According to r2SCAN, BaMoTeO5F2 (P21/c) has a bulk modulus of 40 GPa.
According to r2SCAN, YScZnAl (F-43m, #216) has a bulk modulus of 73 GPa.
According to r2SCAN, TaMn<sub>2</sub>Ni<sub>9</sub> (P4/mmm, #123) has a bulk modulus of 202 GPa.
At the r2SCAN level, BaSr<sub>7</sub>Nb<sub>8</sub>O<sub>24</sub> (Pm-3m, #221) shows a bulk modulus of 177 GPa.
According to r2SCAN, Sr2Ni3IrAs4 (P-4m2) has a bulk modulus of 105 GPa.
At the r2SCAN level, CaRh<sub>4</sub>As<sub>2</sub> (P4<sub>2</sub>/mnm, #136) shows a bulk modulus of 171 GPa.
At the r2SCAN level, La<sub>6</sub>Ag<sub>5</sub>In (Cmmm, #65) shows a bulk modulus of 52 GPa.
According to r²SCAN+rVV10, K<sub>3</sub>FeSe<sub>3</sub> (P2<sub>1</sub>/c, #14) has a bulk modulus of 20 GPa.
At the r2SCAN level, VMoNi<sub>2</sub> (P4/mmm, #123) shows a bulk modulus of 241 GPa.
At the r2SCAN level, AgNiSnS4 (Imma) shows a bulk modulus of 80 GPa.
At the r2SCAN level, CrFe<sub>4</sub>Rh<sub>5</sub> (P4/mmm, #123) shows a bulk modulus of 207 GPa.
According to r2SCAN, Sc<sub>6</sub>FeBi<sub>2</sub> (P-62m, #189) has a bulk modulus of 69 GPa.
At the r²SCAN+rVV10 level, spinel Ho<sub>2</sub>CdS<sub>4</sub> shows a bulk modulus of 72 GPa.
According to r²SCAN+U, NiSb<sub>3</sub>(PO<sub>4</sub>)<sub>6</sub> (R3, #146) has a bulk modulus of 72 GPa.
At the r2SCAN level, VZn<sub>15</sub> (P-6m2, #187) shows a bulk modulus of 95 GPa.
According to r2SCAN, La4RhIn12 (Im-3m) has a bulk modulus of 63 GPa.